First-principles data

* Al2Mg3Si3O12 garnet: RPBE second-order elastic constant C33 248 GPa, second-order elastic constant C44 75.2 GPa, second-order elastic constant C66 75.2 GPa [measured: C44 = 92 GPa (pyrope, single crystal, 298 K, adiabatic)]
* Nb2CAs MAX phase (P63/mmc): HSE06+D3 second-order elastic constant C33 430 GPa, second-order elastic constant C44 218 GPa, second-order elastic constant C66 142 GPa
* MgAl2O4 spinel (Fd-3m): AM05 second-order elastic constant C33 263 GPa, second-order elastic constant C44 143 GPa, second-order elastic constant C66 143 GPa [measured: C44 = 154 GPa (spinel, 298 K)]
* skutterudite rhodium triarsenide: r²SCAN second-order elastic constant C33 249 GPa, second-order elastic constant C44 79.9 GPa, second-order elastic constant C66 79.9 GPa
* Bi4Si3O12 (I-43d): r2SCAN+rVV10 second-order elastic constant C33 157 GPa, second-order elastic constant C44 54.9 GPa, second-order elastic constant C66 54.9 GPa
* ferroelectric LiNbO3 (R3c): HSEsol second-order elastic constant C33 258 GPa, second-order elastic constant C44 66.6 GPa, second-order elastic constant C66 77.9 GPa [measured: C33 = 241.3 GPa (single crystal, congruent composition), C44 = 60.1 GPa (trigonal, single crystal, 293 K, ultrasonic), C66 = 75 GPa (single crystal, constant electric field)]
* Zr3Al (Pm-3m): GGA-PBE second-order elastic constant C33 148 GPa, second-order elastic constant C44 74.1 GPa, second-order elastic constant C66 74.1 GPa
* rock-salt ytterbium(II) selenide (Fm-3m, cubic): vdW-DF3-opt2 second-order elastic constant C33 155 GPa, second-order elastic constant C44 29.6 GPa, second-order elastic constant C66 29.6 GPa